First-principles data

- non-crystalline InGaZnO₄, O vacancy holding one H (charge 0; as H on metal; the missing O was bonded to 1 In, 1 Ga and 1 Zn; nearest metals Ga at 1.8 Å, Zn at 2.1 Å, In at 2.5 Å, Zn at 2.7 Å and Zn at 3.2 Å): LAK on r2SCAN geometries (remark: not checked against measurements; a learned potential made the glass; it may ionize in a larger cell; this form is never the stable one in HSE06) standard deviation of the whole ESR pattern from In, Ga and H hyperfine splittings 611.7 mT, standard deviation of the whole ESR pattern from In, Ga and H hyperfine splittings (without the nucleus that adds most) 22.9 mT, participation ratio of the spin (as a share of a cell of about 170 atoms) 0.037